Calculated properties

Zr3Y (space group Cmcm, orthorhombic) | r2SCAN | interband ε2 at 0.5 eV 56 | interband ε2 at 0.75 eV 53 | interband ε2 at 1 eV 44 | interband ε2 at 1.25 eV 33 | interband ε2 at 1.5 eV 30 | interband ε2 at 2 eV 28
C12H12N4O2S (space group P-1) | r2SCAN+rVV10 | energy spacing of the two uppermost valence bands 0.00 eV
C11H8FN3O (space group Pc, monoclinic) | r2SCAN+rVV10 shifted to the HSE06 gap | refractive index for 589 nm light polarised parallel to the b-axis 1.65 | n(589 nm) at 5° from c 1.94 | refractive index at 589 nm for light polarized almost perpendicular to the bc plane 2.11
Ta10CoBa4O30 (space group Imm2, orthorhombic) | HSE06 | calculated Eg 3.90 eV
Pt2USi2 (space group P4/nmm, tetragonal) | r2SCAN | formation energy -0.97 eV/atom
NbTiMg (space group P4/nmm, tetragonal) | r2SCAN | average volume of magnesium atoms by Bader partitioning 14.6 Å³ | average volume of titanium atoms by Bader partitioning 18.7 Å³ | average volume of niobium atoms by Bader partitioning 24.4 Å³
NH4MnPO4·H2O (space group Pnma) | r2SCAN+U+rVV10 shifted to the HSE06 gap | n∞ 1.60 | high-frequency dielectric constant 2.57 | n at 589 nm 1.62 | Δn (long-wavelength limit) 0.025 | birefringence Δn at 589 nm 0.026 | Abbe's number 69
Nb5Ge2As (space group I4/mcm) | r2SCAN | interband ε2 at 0.5 eV 80 | interband ε2 at 0.75 eV 51 | interband ε2 at 1 eV 33 | interband ε2 at 1.25 eV 25 | interband ε2 at 1.5 eV 20 | interband ε2 at 2 eV 18
RbN2H6S (space group C2/c, monoclinic) | r2SCAN+rVV10 | cell volume per atom 12.1 A^3/atom
CuYAsO (space group P4/nmm, tetragonal) | r2SCAN | calculated Eg 0.00 eV
USrTl2S4 (space group P2/m, monoclinic) | r2SCAN+rVV10 | E_hull 33 meV per atom | atomisation energy per atom 4.59 eV/atom | mass density 6.46 g/cm³ | formation energy E_f calculated with spin–orbit coupling (SOC) -1.427 eV/atom
ZrCuRbS3 (space group Cmcm, orthorhombic) | r2SCAN | energy spacing of the two uppermost valence bands 0.29 eV
BaSrPdCu (space group R3m) | r2SCAN+rVV10 | unscreened intraband plasma energy 3.58 eV | minimum unscreened ħω_p over polarizations 3.23 eV | lowest plasmon energy 6.35 eV | −Re(ε)/Im(ε) at a wavelength of 633 nm 0.20 | solar-weighted absorptance of an optically thick sample 48 % | luminous transmittance of a 10 nm thick film 47 %
BaLaCuCmO5 (space group Cmmm, orthorhombic) | HSE06 | calculated Eg 3.30 eV
ScMnP (space group Pnma) | r2SCAN | average volume of scandium atoms by Bader partitioning 10.8 Å³ | average volume of manganese atoms by Bader partitioning 13.5 Å³ | average volume of phosphorus atoms by Bader partitioning 21.7 Å³
FePbIO6 (space group P312, trigonal) | r2SCAN | ratio of bulk to shear moduli (K/G) 2.40 | longitudinal sound velocity vL 4.95 km s⁻¹ | shear sound velocity 2.56 km s⁻¹ | average sound velocity 2.87 km s⁻¹ | Debye temperature TD 353 K | minimal lattice thermal conductivity (k_min) 0.96 W/(m·K)
Na2CuAsO7C (space group P2_1/m, monoclinic) | r2SCAN | highest spin moment in any atom-centred sphere 0.97 μB
Lu3Mg2VS8 (space group R-3m) | r2SCAN | cell volume per atom 22.4 A^3/atom
AlMg14CuO16 (space group P4/mmm, tetragonal) | r2SCAN | E_hull 71 meV per atom | atomisation energy per atom 5.22 eV/atom | mass density 3.83 g/cm³
IrLu6O12 (space group R-3, rhombohedral) | r2SCAN | elastic shear modulus 74.1 GPa | tensile modulus 193 GPa | Poisson ratio (ν) 0.30 | mass density 9.85 g/cm³ | modulus of hydrostatic compression 164 GPa | universal anisotropic index 0.25
RhCaSr3O6 (space group R-3c, rhombohedral) | r2SCAN | bulk modulus 112 GPa
WSr2Na3O6 (space group C2/m, monoclinic) | r2SCAN+U | electron effective mass along [100] 2.7 m₀ | effective mass of electrons along the crystallographic b axis 5.8 m₀ | effective electron mass along c* 5.9 m₀
Ag3Br2Cl3 (space group Cm, monoclinic) | r2SCAN+rVV10 | E_hull 37 meV per atom | atomisation energy per atom 2.54 eV/atom | mass density 4.75 g/cm³
MgMnSe2O8 (space group I-4m2, tetragonal) | r2SCAN+U | elastic constant C11 136 GPa | elastic constant C12 37.8 GPa | elastic constant C13 79.6 GPa | elastic constant C33 239 GPa | elastic constant C44 40.4 GPa | elastic constant C66 20.7 GPa
Bi2Ag2K3Rb (space group Pm, monoclinic) | r2SCAN + SOC | spin-orbit-induced spin splitting in the valence band 28 meV | spin-orbit-induced spin splitting in the conduction band 0.00 meV | CB spin-splitting coefficient α 0.18 eV Å
LaGeS3 (space group Pna2_1, orthorhombic) | r2SCAN | orbital-resolved DOS at EF for La 5d (eV⁻¹ per La atom) 0.017 | orbital-resolved DOS at EF for La 4f (eV⁻¹ per La atom) 0.007 | orbital-resolved DOS at EF for Ge 4s (eV⁻¹ per Ge atom) 0.065 | orbital-resolved DOS at EF for Ge 4p (eV⁻¹ per Ge atom) 0.048 | orbital-resolved DOS at EF for S 3p (eV⁻¹ per S atom) 0.038
Ru3Th7 (space group P6_3mc, hexagonal) | r2SCAN (remark: metallic, and in good metals electrons carry most of the heat) | ratio of bulk to shear moduli (K/G) 3.26 | longitudinal sound velocity vL 3.04 km s⁻¹ | shear sound velocity 1.42 km s⁻¹ | average sound velocity 1.60 km s⁻¹ | Debye temperature TD 158 K | minimal lattice thermal conductivity (k_min) 0.36 W/(m·K)
CoNa2H2F8 (space group C2/m, monoclinic) | HSE06 | calculated Eg^dir 3.83 eV
Ga3Ni12Ge (space group P4/mmm, tetragonal) | r2SCAN | orbital-resolved DOS at EF for Ni 3d (eV⁻¹ per Ni atom) 0.63 | orbital-resolved DOS at EF for Ga 4s (eV⁻¹ per Ga atom) 0.12 | orbital-resolved DOS at EF for Ga 4p (eV⁻¹ per Ga atom) 0.15 | orbital-resolved DOS at EF for Ge 4s (eV⁻¹ per Ge atom) 0.047 | orbital-resolved DOS at EF for Ge 4p (eV⁻¹ per Ge atom) 0.18
Nb6GeSb (space group Pm-3, cubic) | r2SCAN (remark: metallic, and in good metals electrons carry most of the heat) | ratio of bulk to shear moduli (K/G) 2.65 | longitudinal sound velocity vL 5.57 km s⁻¹ | shear sound velocity 2.79 km s⁻¹ | average sound velocity 3.13 km s⁻¹ | Debye temperature TD 357 K | minimal lattice thermal conductivity (k_min) 0.91 W/(m·K)
Y4SeS5 (space group Immm, orthorhombic) | r2SCAN+rVV10 | average Bader charge of Y 2.03 e | average Bader charge of Se -1.34 e | average Bader charge of S -1.36 e
Sn6Zr5Sc5 (space group Amm2, orthorhombic) | r2SCAN | plasma energy 1.64 eV | Fermi velocity vF (rms) 2.37 ×10⁵ m/s | ρ·λ 45.0 ×10⁻¹⁶ Ω m² | minimum plasma frequency 1.59 eV | largest principal value of ωp 1.68 eV | ρ × λ (best axis) 39.5 ×10⁻¹⁶ Ω m²